Computed values

r2SCAN gives a neutral vacancy on the Si sublattice (V_Si) in CaSiF6 (space group #225) (32-atom simulation cell, with respect to the elemental phases) an energy of formation of 22.73 eV.
PET-OMat-S (machine-learned potential) gives a neutral Sn vacancy (next to 4 Ge) in SnGe3 (space group C2/m) (32-atom cell, Sn-rich) an energy of formation of 2.27 eV.
r2SCAN+SOC predicts that a neutral Tl interstitial in Tl3SCl (space group C2/m) (30-atom cell, from the pure elements) (remark: doubtful: it includes the strain energy of another functional's geometry) has an energy of formation of 0.97 eV.
mBEEF predicts that a neutral vacancy on the As sublattice (V_As) in NiZnAs (space group #216) (24-atom simulation cell, with respect to the elemental phases) (remark: doubtful: it includes the strain energy of another functional's geometry) has an energy of formation of 2.56 eV.